DFT results

formula, space group, case, theory, remark, result, experiment
Ca2Ni4ZnP3, "P-4m2, no. 115", -, OFR2, -, average DOS within approximately ±0.4 eV of the Fermi level 0.537 states/eV per atom, -
Cu2MnSiSe4, "Pmn2_1, no. 31", "substitutional Pd on the Cu site (Pd_{Cu}), 1/8 substitution", GGA-PBEsol, -, net μ_spin per cell 19 μ_B; highest spin magnetic moment among all atomic sites 4.141 μ_B, -
WGe2, "I4/mmm, no. 139", "substitutional Sb on the Ge site (Sb_{Ge}), 1/18 substitution", GGA-PBEsol, -, average DOS within approximately ±0.4 eV of the Fermi level 0.277 states/eV per atom, -
InAuNiSn, "P3m1, no. 156", "neutral Sn interstitial (Sn_{i}), 36-atom simulation cell", HSE, -, average DOS within approximately ±0.4 eV of the Fermi level 0.347 states/eV per atom, -
ordered Sn0.0625Ge0.125Si0.8125, "Cm, no. 8", -, GGA-PBEsol, -, a-axis lattice constant 12.85 Å; lattice parameter b 7.782 Å; unit cell dimension c 9.311 Å, -
ZrIrP, Pnma, "Te substituting for P, 1 in 8", r2SCAN+D3(BJ)-ATM+SOC, doubtful: it includes the strain energy of another functional's geometry, substitution energy E_sub 2.94 eV, -
WMoS3Se, "Pmn2_1, no. 31", -, HSE06+D3, -, "theoretical direct gap E_g,dir 2.067 eV", -
CoNiCu4, P3m1, -, BEEF-vdW, -, average DOS within approximately ±0.2 eV of the Fermi level 0.710 states/eV per atom; spin polarisation near the Fermi level -55.77 %; highest spin magnetic moment among all atomic sites 1.620 μ_B, -
Mn2Fe2Co, Fmmm, -, GGA-PBEsol, -, average DOS within approximately ±0.2 eV of the Fermi level 1.500 states/eV per atom; spin polarisation near the Fermi level 20.59 %; Voigt–Reuss–Hill shear modulus 93.03 GPa; Hill Young's modulus E_H 246.2 GPa; highest spin magnetic moment among all atomic sites 1.997 μ_B; polycrystalline Poisson's ratio ν (Hill average) 0.323, -
ordered Sn0.5Ge3.5C, "I-4m2, no. 119", -, r²SCAN, -, ΔH_f 0.55 eV atom⁻¹, -
Hf3Ge2, "P4/mbm, no. 127", -, HSE, -, average DOS within approximately ±0.4 eV of the Fermi level 0.490 states/eV per atom, -
β-TeI, -, -, DFT-LDA, -, theoretical bandgap energy 0.40 eV, "band gap 0.78 eV (β, single crystal, thermal gap from conductivity, electrical conductivity vs temperature)"